Simulation summary

* low-density amorphous InGaZnO₄ (4.75 g/cm³), Ga atom (bonded to 4 O; 3.41 Å from the defect) at an O vacancy (charge +2; the missing O was bonded to 1 In, 1 Ga and 1 Zn; nearest metals In at 2.4 Å, Zn at 2.5 Å, Ga at 3.0 Å, Ga at 3.4 Å and Zn at 3.8 Å): DFT-r2SCAN (remark: not checked against measurements; a learned potential made the glass; includes a lasting rearrangement of the glass; without the cell's charged background, about 0.2 eV higher per unit of positive charge; with the core hole its sign may differ) Ga 1s binding energy shift without final-state effects, relative to the Ga average in the defect-free film 0.42 eV, ΔE_B(Ga 1s, initial state) with respect to the same site in the defect-free cell 0.32 eV